First-principles data

Within r2SCAN, N on Ge's site next to interstitial F in diamond-cubic Ge (Fd-3m) (at the measured lattice, charge 0, C1 but nearly Cs symmetry) (remark: the structure may be metastable in r2SCAN) is found to have an average distance between the defect N and its 3 neighbouring Ge atoms in a supercell of 64 lattice sites sampled at a single k-point of 1.950 angstrom, a F–Ge bond length at the defect (64-site supercell, single k-point) of 1.792 angstrom and a net integrated spin magnetization of 0 μ_B.